DFT results

r2SCAN gives Zn₆RhMg₂ (P4₂/mnm) an interband contribution to ε2 at 0.5 eV of 97, an interband contribution to ε2 at 0.75 eV of 52, an interband contribution to ε2 at 1 eV of 36, an interband contribution to ε2 at 1.25 eV of 32, an interband contribution to ε2 at 1.5 eV of 34 and an interband contribution to ε2 at 2 eV of 20.
r2SCAN gives Zn₆Au₃La₂ (P-62m) an interband contribution to ε2 at 0.5 eV of 115, an interband contribution to ε2 at 0.75 eV of 77, an interband contribution to ε2 at 1 eV of 58, an interband contribution to ε2 at 1.25 eV of 38, an interband contribution to ε2 at 1.5 eV of 28 and an interband contribution to ε2 at 2 eV of 17.
r2SCAN gives La2Ni3AgSn4 (P-4m2) an interband contribution to ε2 at 3 eV of 10 and an interband contribution to ε2 at 5 eV of 7.7.
r2SCAN gives RhFe₇ (Im-3m) an interband contribution to ε2 at 0.5 eV of 75, an interband contribution to ε2 at 0.75 eV of 42, an interband contribution to ε2 at 1 eV of 26, an interband contribution to ε2 at 1.25 eV of 26, an interband contribution to ε2 at 1.5 eV of 23 and an interband contribution to ε2 at 2 eV of 21.
r2SCAN predicts that Mo6AlSi (Pm-3) has an interband contribution to ε2 at 0.5 eV of 60, an interband contribution to ε2 at 0.75 eV of 53, an interband contribution to ε2 at 1 eV of 42, an interband contribution to ε2 at 1.25 eV of 38, an interband contribution to ε2 at 1.5 eV of 36 and an interband contribution to ε2 at 2 eV of 32.
r2SCAN predicts that Ag3Au4In (I4/mmm) has an interband contribution to ε2 at 0.5 eV of 100, an interband contribution to ε2 at 0.75 eV of 62, an interband contribution to ε2 at 1 eV of 21, an interband contribution to ε2 at 1.25 eV of 11, an interband contribution to ε2 at 1.5 eV of 6.4 and an interband contribution to ε2 at 2 eV of 5.8.
r2SCAN predicts that Al₄ZnCu₁₅ (P4/mmm) has an interband contribution to ε2 at 0.5 eV of 46, an interband contribution to ε2 at 0.75 eV of 13, an interband contribution to ε2 at 1 eV of 5.5, an interband contribution to ε2 at 1.25 eV of 3.1, an interband contribution to ε2 at 1.5 eV of 2.0 and an interband contribution to ε2 at 2 eV of 1.5.
r2SCAN predicts that CdPbTl₄O₈ (R3m) has an interband contribution to ε2 at 3 eV of 2.1 and an interband contribution to ε2 at 5 eV of 4.0.